- HfRh4In2Si in P4/mmm: optB88-vdW average DOS within approximately ±0.2 eV of the Fermi level 0.498 states/eV per atom
- HfIrFeB2 in I-4m2: HSE06 average DOS within approximately ±0.2 eV of the Fermi level 0.335 states/eV per atom
- CrB-type tungsten monoboride, -1.6% uniaxial strain along [010]: AM05 average DOS within approximately ±0.2 eV of the Fermi level 0.384 states/eV per atom, average Fermi velocity 6.698 10⁵ m/s
- PdCu4Mg3Zn in Fmm2: LDA average DOS within approximately ±0.2 eV of the Fermi level 0.306 states/eV per atom
- orthorhombic palladium monogermanide: MS2 average DOS within approximately ±0.2 eV of the Fermi level 0.243 states/eV per atom
- monoclinic intermetallic AgCuZn4 in C2/m: BEEF-vdW (remark: doubtful: it relaxed to a cell whose proportions differ from the given one's by over 8%) average DOS within approximately ±0.2 eV of the Fermi level 0.239 states/eV per atom
- GeSn8C in R3m, at 1 GPa: PBEsol average DOS within approximately ±0.2 eV of the Fermi level 0.227 states/eV per atom
- EuSrTi2O6 in I-42m, at 6 GPa: mBEEF average DOS within approximately ±0.2 eV of the Fermi level 1.039 states/eV per atom, spin polarisation in the vicinity of the Fermi level 96.28 %, maximum local spin moment 6.598 Bohr magnetons